Computed values

MACE-MPA-0 (machine-learned potential) run on Y4Hf3Zr3O18 [Cm, #8] finished: volume = 15 Å³/atom
r2SCAN+D3(BJ) run on InGa3Tl4Se8 [P3m1, #156] finished: volume = 28 Å³/atom
GGA-PBEsol run on AgLi2LaBi2 [P-3m1, #164] finished: volume = 23 Å³/atom
DFT-LDA run on ScB3N4 [P-43m, #215], ordered variant in P-43m finished: volume = 8 Å³/atom